Calculated properties

Calculations on the reaction O-H* + SiMeCl3 → O-SiMeCl2* + HCl (first ligand exchange) on α-cristobalite SiO2(101) with 4.9 single silanols per nm² (1.63 nm² cell) with RPBE//r2SCAN+rVV10 (remark: r2SCAN+rVV10 missed its lab check on barriers) yield an activation barrier, largest rise from a minimum to a saddle of 1.15 eV and a reverse Ea, largest rise from a local minimum to a saddle along the reverse path of 1.46 eV.
With HSE06-D3(BJ)//r2SCAN+rVV10, we obtain for the etch step (*Br)(*P)InBr2 → the surface without it + InBr3(g) (InBr3 leaving; once the site has reacted with 3 Br2) on adsorbate-free InP(110) (A = 1.47 nm² per surface cell) (remark: not checked against measurements; it's only for a move to another site; the saddle may be that of another motion) a ΔE‡ of 0.57 eV, a reverse barrier from an intermediate of 1.35 eV and an overall barrier including desorption (largest rise from any state to a later one) of 2.57 eV.
Calculations on the reaction N-GaCl2* + NH3 → N-GaCl(NH2)* + HCl (co-reactant's ligand exchange; following N-H* + GaCl3 → N-GaCl2* + HCl; the grafted Ga is bonded to one N and one NH2 of the surface) on GaN(10-10) terminated by Ga–NH2 and N–H groups (one per surface Ga and N, respectively) (lateral cell size 0.99 nm²) with HSE06-D3(BJ)//r2SCAN+rVV10 (remark: r2SCAN+rVV10 missed its lab check on barriers; a higher saddle may lie on the way) yield an intrinsic activation energy (adsorbed state to transition state) of 0.81 eV, an energy of the transition state with respect to the infinitely separated reactants of 0.34 eV, a reverse barrier from the adsorbed products of 0.85 eV and an overall energy barrier including desorption (largest rise from any state to a subsequent one) of 1.62 eV.
With RPBE//r2SCAN+rVV10, we obtain for the etch step (*Ge)2(*GeH)Ge(SH) + HF(g) → (*Ge)2GeF(SH) + *GeH2 (HF breaking the Ge-Ge dimer bond) on Ge(100)-(2×1) with one SH and one H on each dimer, all SH on the same side of the dimer row (site atom Ge initially bonded to S (2.26 Å) and three Ge (2.45, 2.46, 2.50 Å), 1.28 nm² supercell) (remark: r2SCAN+rVV10 missed its lab check on barriers) a barrier height measured from the adsorbed state of 1.64 eV, an ETS relative to the separated reactants of 1.44 eV and a reverse activation barrier, Ea,rev of 1.25 eV.